Computed values

formula	system	functional	remark	result
vacuum-separated HfO2 (111) slab containing 5 cation planes and constructed from the nonpolar orthorhombic structure (space group Pbcn)	orientation given for a 4.9 × 5.7 × 5.2 Å bulk cell, top and bottom each with 2 × (O exchanged for 2 F) per 48 Å²	r2SCAN+rVV10	not checked against measurements	mean cation Bader charge in cation layer 1 (counted from the surface, mean of both faces) 2.69 e; mean cation Bader charge in cation layer 2 (counted from the surface, mean of both faces) 2.67 e; mean cation Bader charge in cation layer 3 (counted from the surface, mean of both faces) 2.67 e
freestanding ZrO2 membrane with (001) faces and 8 cation layers, derived from the monoclinic P21/c polymorph	after adsorption of 2 H2O per 27 Å² on each of the two surfaces	r2SCAN+rVV10	not checked against measurements	mean cation Bader charge in cation layer 1 (counted from the surface, mean of both faces) 2.67 e; mean cation Bader charge in cation layer 2 (counted from the surface, mean of both faces) 2.67 e; mean cation Bader charge in cation layer 3 (counted from the surface, mean of both faces) 2.67 e; mean cation Bader charge in cation layer 4 (counted from the surface, mean of both faces) 2.67 e